DFT results

Ge₄HfSi₄Ti₂Zr (C222) by CHGNet 0.3.0 (machine-learned potential) -> volume 17 Å^3/atom